First-principles data

BiGeRuO₇ (space group C222₁)
functional: r2SCAN+rVV10
density: 6.24 g/cm³
energy above competing phases: 81 meV/atom
cohesive energy: 4.57 eV/atom

Cr2SnTe5 (space group C2/m)
functional: r2SCAN+rVV10
density: 6.45 g/cm³
energy above competing phases: 26 meV/atom
cohesive energy: 3.27 eV/atom
states at Fermi level: 0.28 per eV per atom

V₆CoP (space group Pm-3)
functional: DFT (r2SCAN)
density: 6.64 g/cm³
energy above competing phases: 67 meV/atom
cohesive energy: 4.90 eV/atom
states at Fermi level: 1.32 per eV per atom

CaLa₃Mg₅ (space group P-6m2)
functional: DFT (r2SCAN)
density: 3.50 g/cm³
energy above competing phases: 41 meV/atom
cohesive energy: 2.58 eV/atom
states at Fermi level: 0.83 per eV per atom

Zn3Fe2SiS8 (space group Aem2)
functional: DFT (r2SCAN)
density: 3.40 g/cm³
energy above competing phases: 42 meV/atom
cohesive energy: 3.74 eV/atom

CrIr₂Ag (space group P4/mmm)
functional: DFT (r2SCAN)
density: 15.34 g/cm³
energy above competing phases: 434 meV/atom
cohesive energy: 4.90 eV/atom
states at Fermi level: 1.06 per eV per atom

Cu₂O₂(SeO₄) (space group C2/c)
functional: r2SCAN+rVV10
density: 4.70 g/cm³
energy above competing phases: 215 meV/atom
cohesive energy: 3.58 eV/atom

MnCu₄C₂S₂ (space group P-42m)
functional: r2SCAN+rVV10
density: 5.10 g/cm³
energy above competing phases: 315 meV/atom
cohesive energy: 4.62 eV/atom
states at Fermi level: 0.37 per eV per atom